{"formula": "Mn2YC2", "sg": "I4/mmm", "case": "↑↓↑↓ spin stacking of (110) planes", "xc": "LDA", "remark": "doubtful: it includes the strain energy of another functional's geometry", "energy relative to the ferromagnetic start [meV per Mn atom]": -3.23}
{"formula": "MnGe4S5", "sg": "I4", "case": "no spin", "xc": "optB88-vdW", "remark": "doubtful: it includes the strain energy of another functional's geometry", "energy relative to the ferromagnetic start [meV per Mn atom]": 1900}
{"formula": "Mn3Sr2Sb2O2", "sg": "I4/mmm", "case": "non-spin-polarized", "xc": "MS-PBEl", "remark": "doubtful: it includes the strain energy of another functional's geometry", "energy relative to the ferromagnetic start [meV per Mn atom]": 1332}
{"formula": "ScMn2B6", "sg": "Immm", "case": "spins alternating (010) planes", "xc": "LDA", "remark": "doubtful: it includes the strain energy of another functional's geometry", "energy relative to the ferromagnetic start [meV per Mn atom]": 20.04}